First-principles data

near-interfacial O_i defect in an a-HfO2/a-InGaZn4O7 stack, 0.3 Å into the amorphous HfO2 from interface 2, bonded to 1 O at charge +2, bonded to 1 Hf + 1 In + 1 Zn at charge -2 | DFT (r2SCAN) (remark: one site in one model; a metastable level in HSE06; includes a wider rearrangement of the stack; the defect moves or rebonds away from this site; not converged with the cell's size; the same calculation in HSE06 missed its lab check) | (0/-1) charge transition level above the VBM of amorphous InGaZn4O7 1.21 eV
N replacing O near the interface of an amorphous Al2O3 layer on amorphous InGaZn4O7, 2.2 Å into the amorphous InGaZn4O7 from interface 1 | hybrid DFT (HSE06) (remark: one site in one model; a metastable level; the glass itself may hold the carrier; this method missed its lab check) | (+1/0) charge transition level above the VBM of amorphous InGaZn4O7 0.69 eV